Calculated properties

ωB97M-V/SMD//B3LYP-D4 run on TS2, aqueous HF attack cleaving Ti-N in the cluster TiF3-NH2 (oxidized surface of a nitride of Ti), 3 further explicit waters, etchant at 1 mol/L, a path on which the metal first binds the new group; at this point: Ti-N breaks finished: Wiberg bond order between the central Ti and the leaving N = 0.07, IAO charge on the central Ti atom = 1.69 e, IAO charge on the leaving N = -0.85 e